First-principles data

compound & space group & case & functional & surface energy [J m-2] \\
\hline
orthorhombic MgInBr$_{3}$(001) surface & Pnma, No. 62 & film 15.1 angstroms in thickness & PBEsol & 0.08 \\